First-principles data

* NaFeO2 (sodium ferrite) (R-3m), (11-20) slab, 5.7 Å thin film: r2SCAN (remark: doubtful: it includes the strain energy of another functional's geometry) E_surf 1.0 J m⁻²
* Ga4Sc3AlO12 (P1): WC (remark: doubtful: it includes the strain energy of another functional's geometry) formation enthalpy -2.8 eV/atom
* Y2Sc2AlIn3N8 (P2): HSE06 theoretical band gap 2.1 eV
* FeCoB (Ima2), (010) slab, 10.0 Å thin film: PBEsol electron work function 4.0 eV